First-principles data

| crystal | case | theory | remark | result |
|---|---|---|---|---|
| amorphous mixed oxide of indium, gallium and zinc in the atomic proportions 3:2:1 | O atom (bonded to 4 In; 3.11 Å from the defect) at interstitial H (charge +1; as a hydroxyl; nearest metals In at 2.6 Å, In at 2.7 Å, In at 2.7 Å, Ga at 2.8 Å and In at 3.0 Å) | DFT (r2SCAN) | such values missed their lab check; a learned potential made the glass | C_Q(¹⁷O) -2.32 MHz; electric-field-gradient (EFG) asymmetry η 0.18 |
| amorphous mixed oxide of indium, gallium and zinc in the atomic proportions 2:1:2 | O atom (bonded to 3 In and 1 Zn; 3.41 Å from the defect) at interstitial H (charge +1; as a hydroxyl; nearest metals Zn at 2.5 Å, Zn at 2.5 Å, Ga at 2.5 Å, In at 2.7 Å and In at 3.2 Å) | LAK on r2SCAN geometries | such values missed their lab check; a learned potential made the glass | C_Q(¹⁷O) 2.22 MHz |
| amorphous mixed oxide of indium, gallium and zinc in the atomic proportions 1:3:2 | O atom (bonded to 2 Ga and 2 Zn; 3.79 Å from the defect) at an O vacancy with one H 3.8 Å away (charge -1; as H on metal; the missing O was bonded to 3 Ga; the metals nearest to the vacant site are Ga at 1.4 Å, In at 2.1 Å, Zn at 2.4 Å, Ga at 3.3 Å and Ga at 3.4 Å) | HSE06 on r2SCAN geometries | such values missed their lab check; a learned potential made the glass; metals trap two of the electrons, and in HSE06 such forms are almost never as stable as charge +1 | C_Q(¹⁷O) -2.48 MHz |
| amorphous mixed oxide of indium, gallium and zinc in the atomic proportions 1:4:1 | O atom (neighbours Ga at 1.86 Å (which has 4 O), Ga at 1.89 Å (4 O), Ga at 2.06 Å (4 O); H at 2.28 Å; 2.28 Å from the defect) at interstitial H (charge -1; as H on metal; nearest metals Ga at 1.7 Å, Ga at 1.8 Å, Ga at 2.6 Å, Zn at 2.7 Å and In at 3.1 Å) | HSE06 on r2SCAN geometries | such values missed their lab check; a learned potential made the glass; usually not the lowest form at this charge | C_Q(¹⁷O) 5.58 MHz; electric-field-gradient (EFG) asymmetry η 0.33 |
| a-In-Ga-O (cation ratio In:Ga = 1:2) | O atom (bonded to 1 In and 2 Ga; 3.48 Å from the defect) at interstitial H (charge +1; as a hydroxyl; nearest metals Ga at 2.5 Å, Ga at 2.7 Å, Ga at 2.7 Å, In at 2.7 Å and Ga at 3.3 Å) | DFT (r2SCAN) | such values missed their lab check; a learned potential made the glass | C_Q(¹⁷O) 5.21 MHz; electric-field-gradient (EFG) asymmetry η 0.70 |
| a-In-Zn-O (cation ratio In:Zn = 1:3) | O atom (bonded to 4 Zn at 1.94 to 2.05 Å), undefected host, quenched structure no. 5 | HSE06 on r2SCAN geometries | such values missed their lab check; a learned potential made the glass; the sign means little, as η is near 1 | C_Q(¹⁷O) -2.39 MHz |
| a-In-Ga-O (cation ratio In:Ga = 1:1) | O atom (bonded to 2 In and 1 Ga at 1.92 to 2.10 Å), undefected host, quenched structure no. 6 | HSE06 on r2SCAN geometries | such values missed their lab check; a learned potential made the glass | C_Q(¹⁷O) 4.57 MHz |
| amorphous mixed oxide of indium, gallium and zinc in the atomic proportions 1:1:4 | O atom (bonded to 1 In and 3 Zn at 1.98 to 2.16 Å), undefected host, quenched structure no. 6 | HSE06 on r2SCAN geometries | such values missed their lab check; a learned potential made the glass | C_Q(¹⁷O) -2.10 MHz |
| a-Ga-Zn-O (cation ratio Ga:Zn = 1:2) | O atom (bonded to 1 Ga and 2 Zn at 1.82 to 1.96 Å), undefected host, quenched structure no. 4 | HSE06 on r2SCAN geometries | such values missed their lab check; a learned potential made the glass | C_Q(¹⁷O) 4.99 MHz |
| amorphous mixed oxide of indium, gallium and zinc in the atomic proportions 1:1:2 | O atom (bonded to 1 In and 3 Zn at 1.87 to 2.16 Å), undefected host, quenched structure no. 7 | DFT (r2SCAN) | such values missed their lab check; a learned potential made the glass | C_Q(¹⁷O) 2.07 MHz; electric-field-gradient (EFG) asymmetry η 0.60 |
| a-In-Ga-O (cation ratio In:Ga = 1:5) | O atom (bonded to 1 In and 2 Ga; 3.29 Å from the defect) at interstitial H (charge -1; as H on metal; nearest metals Ga at 1.6 Å, In at 2.1 Å, Ga at 3.0 Å, Ga at 3.0 Å and Ga at 3.3 Å) | LAK on r2SCAN geometries | such values missed their lab check; a learned potential made the glass; usually not the lowest form at this charge | C_Q(¹⁷O) 5.90 MHz |
| a-In-Zn-O (cation ratio In:Zn = 5:1) | O atom (bonded to 3 In at 2.00 to 2.12 Å), undefected host, quenched structure no. 5 | HSE06 on r2SCAN geometries | such values missed their lab check; a learned potential made the glass | C_Q(¹⁷O) 5.65 MHz |
| non-crystalline Ga2O3 | O atom (bonded to 3 Ga; 3.60 Å from the defect) at an O vacancy holding one H (charge -1; as H on metal; the missing O was bonded to 3 Ga; nearest metals Ga at 2.0 Å, Ga at 2.0 Å, Ga at 2.6 Å, Ga at 2.7 Å and Ga at 3.0 Å) | LAK on r2SCAN geometries | such values missed their lab check; a learned potential made the glass; metals trap two of the electrons | C_Q(¹⁷O) 4.23 MHz |
| a-Ga-Zn-O (cation ratio Ga:Zn = 2:1) | O atom (bonded to 2 Ga and 1 Zn; 2.83 Å from the defect) at interstitial H (charge -1; as a hydroxyl; nearest metals Ga at 2.4 Å, Zn at 2.7 Å, Ga at 2.8 Å, Ga at 3.0 Å and Ga at 3.0 Å) | HSE06 on r2SCAN geometries | such values missed their lab check; a learned potential made the glass; metals trap two of the electrons | C_Q(¹⁷O) 5.91 MHz |
| a-Ga-Zn-O (cation ratio Ga:Zn = 1:1) | O atom (bonded to 3 Ga at 1.83 to 2.11 Å), undefected host, quenched structure no. 7 | HSE06 on r2SCAN geometries | such values missed their lab check; a learned potential made the glass | C_Q(¹⁷O) 5.35 MHz |
| amorphous mixed oxide of indium, gallium and zinc in the atomic proportions 1:3:6 | O atom (bonded to 1 Ga and 3 Zn at 1.85 to 2.45 Å), undefected host, quenched structure no. 8 | DFT (r2SCAN) | such values missed their lab check; a learned potential made the glass | C_Q(¹⁷O) 2.57 MHz; electric-field-gradient (EFG) asymmetry η 0.81 |
| amorphous mixed oxide of indium, gallium and zinc in the atomic proportions 4:1:1 | O atom (bonded to 2 In and 1 Zn; 1.97 Å from the defect) at interstitial H (charge +1; as a hydroxyl; nearest metals Zn at 2.5 Å, In at 2.6 Å, In at 2.6 Å, In at 3.3 Å and Zn at 3.4 Å) | LAK on r2SCAN geometries | such values missed their lab check; a learned potential made the glass | C_Q(¹⁷O) 4.93 MHz |
| a-In-Zn-O (cation ratio In:Zn = 1:5) | O atom (bonded to 1 In and 3 Zn; 3.30 Å from the defect) at an O vacancy holding one H (charge -1; as H on metal; the missing O was bonded to 2 In and 1 Zn; nearest metals In at 1.7 Å, Zn at 1.8 Å, In at 2.6 Å, Zn at 2.8 Å and In at 3.0 Å) | LAK on r2SCAN geometries | such values missed their lab check; a learned potential made the glass; it may ionize in a larger cell; metals trap two of the electrons, and in HSE06 such forms are almost never as stable as charge +1 | C_Q(¹⁷O) 2.58 MHz |
| a-Ga-Zn-O (cation ratio Ga:Zn = 5:1) | O atom (bonded to 2 Ga; 3.99 Å from the defect) at an O vacancy (charge 0; the missing O was bonded to 3 Ga; nearest metals Ga at 1.5 Å, Ga at 1.5 Å, Ga at 2.0 Å, Ga at 3.2 Å and Zn at 3.3 Å) | HSE06 on r2SCAN geometries | such values missed their lab check; a learned potential made the glass | C_Q(¹⁷O) -5.79 MHz |
| a-In-Ga-O (cation ratio In:Ga = 2:1) | O atom (bonded to 3 Ga at 1.83 to 1.93 Å), undefected host, quenched structure no. 3 | HSE06 on r2SCAN geometries | such values missed their lab check; a learned potential made the glass | C_Q(¹⁷O) 7.12 MHz |
| amorphous mixed oxide of indium, gallium and zinc in the atomic proportions 1:2:1 | O atom (of a hydroxyl; neighbours Ga at 1.93 Å (which has 5 O), Ga at 1.93 Å (4 O); H at 0.970 Å; 0.97 Å from the defect) at interstitial H (charge +1; as a hydroxyl; nearest metals Ga at 2.5 Å, Ga at 2.5 Å, Zn at 2.9 Å, In at 3.0 Å and In at 4.0 Å) | DFT (r2SCAN) | such values missed their lab check; a learned potential made the glass; includes a lasting rearrangement of the glass | C_Q(¹⁷O) 7.55 MHz; electric-field-gradient (EFG) asymmetry η 0.79 |
| amorphous In-Ga-Zn oxide (In:Ga:Zn = 10:1:1) | O atom (bonded to 3 In; 3.51 Å from the defect) at interstitial H (charge +1; as a hydroxyl; nearest metals Zn at 2.5 Å, In at 2.8 Å, In at 2.9 Å, In at 2.9 Å and In at 3.0 Å) | DFT (r2SCAN) | such values missed their lab check; a learned potential made the glass | C_Q(¹⁷O) 3.50 MHz; electric-field-gradient (EFG) asymmetry η 0.82 |
| amorphous mixed oxide of indium, gallium and zinc in the atomic proportions 2:3:1 | O atom (bonded to 1 In and 2 Ga; 3.76 Å from the defect) at interstitial H (charge -1; as a hydroxyl; nearest metals Zn at 2.4 Å, In at 2.5 Å, In at 2.5 Å, Ga at 2.7 Å and Ga at 2.7 Å) | DFT (r2SCAN) | such values missed their lab check; a learned potential made the glass; metals trap two of the electrons, and in HSE06 such forms are almost never as stable as charge +1 | C_Q(¹⁷O) 3.87 MHz; electric-field-gradient (EFG) asymmetry η 0.61 |
| a-In-Zn-O (cation ratio In:Zn = 1:1) | O atom (bonded to 3 In and 1 Zn; 2.50 Å from the defect) at an O vacancy holding two H (charge 0; as two H on metals; the missing O was bonded to 3 In and 1 Zn; nearest metals Zn at 1.9 Å, In at 2.1 Å, In at 2.2 Å, In at 2.8 Å and In at 3.0 Å) | HSE06 on r2SCAN geometries | such values missed their lab check; a learned potential made the glass | C_Q(¹⁷O) 2.47 MHz |
| amorphous In-Ga-Zn oxide (In:Ga:Zn = 2:1:3) | O atom (bonded to 2 In and 2 Zn at 1.99 to 2.18 Å) (the higher in coupling of 2 such), defect-free, quenched sample 4 | HSE06 on r2SCAN geometries | such values missed their lab check; a learned potential made the glass | C_Q(¹⁷O) 3.23 MHz |
| amorphous mixed oxide of indium, gallium and zinc in the atomic proportions 5:1:3 | O atom (bonded to 2 In and 1 Ga; 3.39 Å from the defect) at an O vacancy (charge +2; the missing O was bonded to 2 In and 2 Zn; nearest metals In at 2.3 Å, In at 2.5 Å, Zn at 2.5 Å, Zn at 2.7 Å and Zn at 2.8 Å) | DFT (r2SCAN) | such values missed their lab check; a learned potential made the glass; includes a lasting rearrangement of the glass | C_Q(¹⁷O) 4.10 MHz; electric-field-gradient (EFG) asymmetry η 0.63 |
| amorphous In2O3 | O atom (bonded to 4 In at 2.14 to 2.32 Å), defect-free, quenched sample 7 | DFT (r2SCAN) | such values missed their lab check; a learned potential made the glass | C_Q(¹⁷O) 2.36 MHz; electric-field-gradient (EFG) asymmetry η 0.54 |
| non-crystalline InGaZnO4 | O atom (bonded to 1 In and 2 Ga; 3.19 Å from the defect) at interstitial H (charge -1; as a hydroxyl; nearest metals Ga at 2.6 Å, Ga at 2.7 Å, In at 2.9 Å, Ga at 3.0 Å and Ga at 3.4 Å) | DFT (r2SCAN) | such values missed their lab check; a learned potential made the glass; metals trap two of the electrons, and in HSE06 such forms are almost never as stable as charge +1; includes a lasting rearrangement of the glass | C_Q(¹⁷O) 4.34 MHz; electric-field-gradient (EFG) asymmetry η 0.55 |
| a-In-Ga-O (cation ratio In:Ga = 3:1) | O atom (bonded to 3 In; 2.65 Å from the defect) at an O vacancy (charge +2; the missing O was bonded to 4 In; nearest metals In at 2.1 Å, In at 2.2 Å, In at 2.4 Å, In at 2.6 Å and In at 3.5 Å) | LAK on r2SCAN geometries | such values missed their lab check; a learned potential made the glass; the structure isn't a minimum in HSE06 | C_Q(¹⁷O) 4.14 MHz |
| amorphous mixed oxide of indium, gallium and zinc in the atomic proportions 5:1:6 | O atom (bonded to 2 In and 2 Zn; 3.99 Å from the defect) at interstitial H (charge -1; as a hydroxyl; nearest metals Ga at 2.4 Å, In at 2.5 Å, Ga at 2.5 Å, Zn at 2.6 Å and Zn at 2.6 Å) | LAK on r2SCAN geometries | such values missed their lab check; a learned potential made the glass; it may ionize in a larger cell; metals trap two of the electrons, and in HSE06 such forms are almost never as stable as charge +1; includes a lasting rearrangement of the glass | C_Q(¹⁷O) 3.33 MHz |
| amorphous mixed oxide of indium, gallium and zinc in the atomic proportions 4:2:3 | O atom (bonded to 2 In, 1 Ga and 1 Zn; 2.82 Å from the defect) at an O vacancy with one H 3.4 Å away (charge -1; as H on metal; the missing O was bonded to 1 In, 1 Ga and 2 Zn; the metals nearest to the vacant site are In at 1.4 Å, In at 2.1 Å, In at 2.1 Å, Zn at 3.0 Å and Ga at 3.4 Å) | LAK on r2SCAN geometries | such values missed their lab check; a learned potential made the glass; metals trap two of the electrons, and in HSE06 such forms are almost never as stable as charge +1 | C_Q(¹⁷O) -2.22 MHz |
| a-In-Zn-O (cation ratio In:Zn = 2:1) | O atom (bonded to 3 In and 1 Zn; 3.24 Å from the defect) at an O vacancy holding one H (charge +1; as H on metal; the missing O was bonded to 4 In; nearest metals In at 2.1 Å, In at 2.2 Å, In at 2.4 Å, In at 2.8 Å and Zn at 3.7 Å) | LAK on r2SCAN geometries | such values missed their lab check; a learned potential made the glass; the structure isn't a minimum in HSE06 | C_Q(¹⁷O) -1.97 MHz |